{"compound": "Ge(100)-(2×1), with one H on each dimer atom", "system": "etch step (*Ge)2(*GeH)GeH + H2O(g) + NH3(g) → (*Ge)2(*GeH)Ge(OH) + H2(g) + NH3(g) (H2O replacing H, with NH3 as the proton's relay), 1.28 nm² cell", "method": "RPBE//r2SCAN+rVV10", "remark": "r2SCAN+rVV10 missed its lab check on barriers", "activation barrier (from the adsorbed state) [eV]": 1.29, "transition-state energy (relative to the separated reactants) [eV]": 1.34, "reverse barrier (from the adsorbed products) [eV]": 1.13, "overall barrier (largest rise from any state to a later one, desorption included) [eV]": 1.34}
{"compound": "Si", "space_group": "Fd-3m", "system": "Pb on Si's site at the intrinsic stacking fault on (111), charge 0, relative to its site in the bulk", "method": "r2SCAN (VASP)", "remark": "not checked against measurements", "site energy (0.4 Å from the fault's middle, in hexagonal stacking) [eV]": -0.091, "site energy (2.8 Å from the fault's middle, in hexagonal stacking) [eV]": -0.067, "site energy (3.6 Å from the fault's middle, in cubic stacking) [eV]": -0.016, "site energy (5.9 Å from the fault's middle, in cubic stacking) [eV]": 0.007, "site energy (9.8 Å from the fault's middle, in cubic stacking) [eV]": 0.000}
{"compound": "polar orthorhombic (Pca21) HfO2 with Sr on 3.12% of the cation sites and compensating vacancies on 1.56% of the O sites", "system": "(111) film at +2% biaxial strain, one quasi-random Hf31SrO63 cell", "method": "DFT (LDA)", "remark": "not checked against measurements", "lattice constant a [Å]": 5.235, "lattice constant b [Å]": 5.024, "lattice constant c [Å]": 5.052}
{"compound": "thermal ALD process for TaSi2 with TaF5 as the first precursor and SiH4 as the second reactant on Si-terminated TaSi2(10-12)", "system": "doses: 10 Pa for 2 s then 100 Pa for 10 s, with 5 s purges", "method": "a mean-field microkinetic model on RPBE//rev-vdW-DF2 (worse than guessing on published processes)", "remark": "this model missed its lab check; some by-products' volatility is assumed; saturation is unsure, as dense layers rebuild the surface; no growth of TaSi2; that may be false, as this functional puts deposition too far uphill", "net Si growth per cycle (100 °C) [atoms/nm²]": 0.00, "net Ta growth per cycle (100 °C) [atoms/nm²]": 0.00, "net Si growth per cycle (200 °C) [atoms/nm²]": 0.00, "net Ta growth per cycle (200 °C) [atoms/nm²]": 0.00, "net Si growth per cycle (300 °C) [atoms/nm²]": 0.00, "net Ta growth per cycle (300 °C) [atoms/nm²]": 0.00}